First-principles data

RbLiTeCl6 in P312, neutral Cl interstitial, 27-atom cell; GGA-PBEsol; M_tot per cell: 1 Bohr magnetons; maximum site-projected spin moment: 0.547 Bohr magnetons
tetragonal GaAl4N2P3 in I-4m2, Pb_Al (site 1 of 2), 1 in 20; SOGGA; M_tot per cell: 0.926 Bohr magnetons; maximum site-projected spin moment: 0.114 Bohr magnetons
trigonal NbCoTe2 in P3m1, neutral Nb_Te (4-fold site), 36-atom cell; vdW-DF2; M_tot per cell: 1 Bohr magnetons; maximum site-projected spin moment: 0.281 Bohr magnetons
trigonal Zn3S2Se in P3m1, Bi_Se, 1 in 4; LDA (remark: doubtful: the moment doesn't fit the electron count, so bands are partly filled on this k-mesh); M_tot per cell: 0.556 Bohr magnetons; maximum site-projected spin moment: 0.254 Bohr magnetons
cubic Rb2AgFeF6 in Fm-3m, Hg_Ag, 1 in 4; PBEsol+SOC (remark: not the ground state; doubtful); M_tot per cell: 18.97 Bohr magnetons
β-beryllium oxide, As_Be, 1 in 16; r²SCAN; M_tot per cell: 0.999 Bohr magnetons; maximum site-projected spin moment: 0.414 Bohr magnetons
tetragonal KNaLaTaO5 in P4/nmm, Mo_Ta, 1 in 4; PBEsol+SOC; M_tot per cell: 0.991 Bohr magnetons; maximum site-projected spin moment: 0.751 Bohr magnetons; magnitude of the largest atomic orbital magnetic moment: 0.046 Bohr magnetons
CuCNS in P63mc, Ca substituting for Cu, 1 in 8; DD-RSH-CAM (remark: doubtful); M_tot per cell: 0.500 Bohr magnetons; maximum site-projected spin moment: 0.022 Bohr magnetons
Sn3S2Se4 in P-3m1, P substituting for S, 1 in 8; rev-vdW-DF2 (remark: doubtful: the moment doesn't fit the electron count, so bands are partly filled on this k-mesh); M_tot per cell: 0.778 Bohr magnetons; maximum site-projected spin moment: 0.130 Bohr magnetons
orthorhombic CaCl2 in Pnnm, Bi substituting for Ca, 1 in 8; LDA; M_tot per cell: 1 Bohr magnetons; maximum site-projected spin moment: 0.875 Bohr magnetons
ilmenite-type zinc metastannate in R-3, P_Zn, 25% P; r²SCAN; M_tot per cell: 1 Bohr magnetons; maximum site-projected spin moment: 0.167 Bohr magnetons
monoclinic CsAgTeS3 in P21/c, Cd_Ag, 1 in 4; r2SCAN+rVV10 (remark: doubtful); M_tot per cell: 1 Bohr magnetons
phenacite-type germanium nitride, Fe_Ge, 1 in 18; r2SCAN+rVV10; M_tot per cell: 4 Bohr magnetons; maximum site-projected spin moment: 3.059 Bohr magnetons
orthorhombic germanium disulfide (GeS2) in Fdd2, Br_S (site 1 of 3), 1 in 24; GGA-PBEsol; M_tot per cell: 1 Bohr magnetons; maximum site-projected spin moment: 0.200 Bohr magnetons
rhombohedral InCr3VTe8 in R3m, neutral Vac_Te (next to 3 Cr and 1 In), 26-atom cell; HSE; M_tot per cell: 20.2 Bohr magnetons; maximum site-projected spin moment: 3.543 Bohr magnetons
alpha-PbO2-type SnO2 in Pbcn, Cd substituting for Sn, 1 in 8; r2SCAN+D3(BJ)-ATM; M_tot per cell: 2 Bohr magnetons; maximum site-projected spin moment: 0.291 Bohr magnetons